α-cristobalite SiO2(101) with a single-silanol density of 4.9 nm⁻², reaction O-AlMeCl* + NH2 → O-AlCl(CH2)* + NH3 (hydrogen abstraction by a radical; following O-H* + AlMe2Cl → O-AlMeCl* + CH4; the grafted Al is bonded to one O and one OH of the surface), in-plane supercell area of 1.63 nm²
functional: r2SCAN+rVV10
remark: no other adsorption site was searched
zero-point correction to the adsorption energy of the unreacted molecule: 0.01 eV